First-principles data

compound & symmetry & system & method & mean radial displacement of the defect's first coordination shell (positive outward) [angstrom] & largest host-atom relaxation distance [angstrom] \\
\hline
Ga$_{3}$Al$_{3}$As$_{5}$Sb & P1 & $\mathrm{V_{As}}^{×}$ center (site 2 of 5), supercell of 24 atoms & r²SCAN & -0.074 & 0.558 \\